## substitutional Ga on Si site 1 (2 Ge and 2 Si neighbors) in layer 4 of the a-Ti₀.₅₀(Si,Ge)0.50/Si₀.₅Ge₀.₅ interface (sample 14)
r2SCAN (VASP, relaxed) results
segregation energy ΔE_seg vs. bulk: -0.268 eV
electron Schottky barrier shift Δφ_Bn: 0.651 eV
dopant-induced volume change: 1.12 Å³

## B for Si in the film (site 8, with 7 Ti, 1 Ge and 1 Si as neighbours) at a contact of amorphous Ti0.50(Si,Ge)0.50 on Si0.5Ge0.5, sample 17
PET-MAD (a learned potential, unrelaxed) results
segregation energy ΔE_seg vs. bulk: -0.138 eV

## Sb_Si at the a-Ti₀.₅₀Si₀.₅₀/Si contact (sample 9, plane 2, site 4, neighbours: 2 Ti, 4 Si)
r2SCAN (VASP, relaxed, spin orbit: False) results
segregation energy ΔE_seg vs. bulk: -0.966 eV
electron Schottky barrier shift Δφ_Bn: 0.0825 eV
dopant-induced volume change: 7.67 Å³

## In for Si in plane 3 (site 1, with 2 Ge and 2 Si as neighbours) at a contact of amorphous Ti0.50(Si,Ge)0.50 on Si0.5Ge0.5, sample 9
HSE06 with spin–orbit coupling results
segregation energy ΔE_seg vs. bulk: -0.726 eV
electron Schottky barrier shift Δφ_Bn: 0.541 eV

## aluminum dopant at void site 1, surrounded by 2 Ti and 6 Si atoms, in an amorphous Ti₀.₅₀Si₀.₅₀ contact layer on silicon (wide sample 3)
r2SCAN (VASP, relaxed) results
segregation energy ΔE_seg vs. bulk: -0.588 eV
electron Schottky barrier shift Δφ_Bn: 0.0135 eV
dopant-induced volume change: 16.7 Å³

## amorphous Ti₀.₆₂(Si,Ge)0.38 contact to Si₀.₅Ge₀.₅ with Ge replaced by As at film site 2 (neighbouring atoms 4 Ti, 1 Ge and 1 Si, sample 2)
r2SCAN (VASP, relaxed) results
segregation energy ΔE_seg vs. bulk: -1.34 eV
electron Schottky barrier shift Δφ_Bn: -0.0665 eV
dopant-induced volume change: -0.588 Å³

## sulfur dopant replacing silicon at site 1 of atomic plane 1 (coordinated by 4 Si) at the interface between silicon and amorphous Pt₀.₅₀Si₀.₅₀, sample 1
HSE06 (VASP, unrelaxed) results
segregation energy ΔE_seg vs. bulk: -1.34 eV
electron Schottky barrier shift Δφ_Bn: -0.651 eV

## B_Si at the a-Co₀.₅₀Si₀.₅₀/Si contact (sample 4, plane 1, site 3, neighbours: 3 Co, 2 Si)
HSE06 with spin–orbit coupling results
segregation energy ΔE_seg vs. bulk: -0.0356 eV
electron Schottky barrier shift Δφ_Bn: 0.288 eV